| Formula | Space group | Method | Formation energy [eV/atom] |
|---|---|---|---|
| Br7Cs6 | P2/m | r²SCAN+rVV10 | -1.90 |
| In7GaS8 | Pm | r²SCAN+rVV10 | -0.70 |